First-principles data

unsaturated bond on a Ge atom bonded to three O atoms, close to the interface of GeO2 on Ge(001), 3.7 Å into the amorphous GeO2 from interface 2, total charge 0, reaction: Ge-H + NH3 → Ge-NH2 + H2 by RPBE (remark: one path at one site in one model; the bonds that change differ from those named; not checked against measurements) -> energy of the initial state with respect to a lone neutral passivated site and a free NH3 molecule 0.75 eV
Si dangling bond (three O back bonds) near the SiO2/Si(001) interface (model 3), 3.6 Å into the amorphous SiO2 from interface 2, total charge 0, reaction: Si-H + NH3 → Si-NH2 + H2 by hybrid DFT (HSE06) (remark: one path at one site in one model; an end point may not be fully relaxed; the reactants have a lower arrangement; not checked against measurements) -> energy of the initial state with respect to a lone neutral passivated site and a free NH3 molecule 0.21 eV
near-interface Si dangling bond with three O back-bonds at SiO2/Si-strained Si0.75Ge0.25(110), 4.3 Å into the amorphous SiO2 from interface 2, total charge 0, reaction: Si-H + NH3 → Si-NH2 + H2 by r²SCAN+rVV10 (remark: one path at one site in one model; an end point may not be fully relaxed; may include a change elsewhere in the stack; the path dips below its start; the reactants have a lower arrangement; not checked against measurements) -> energy of the initial state with respect to a lone neutral passivated site and a free NH3 molecule 0.30 eV
unsaturated bond on a Si atom bonded to three N atoms, close to the interface of Si3N4 on the polar faces of Al0.25Ga0.75N, 5.1 Å into the amorphous Si3N4 from interface 2, the N face, (000-1), of Al0.25Ga0.75N against Si3N4, total charge 0, reaction: among the atoms of Si-H + NH3, a step that breaks Si-H, Si-H and N-H and forms Si-H, Si-H and H-N by DFT (r2SCAN) (remark: one path at one site in one model; not checked against measurements) -> energy of the initial state with respect to a lone neutral passivated site and a free NH3 molecule 0.53 eV, energy of the final state with respect to the neutral passivated site alone and a free NH3 molecule 0.53 eV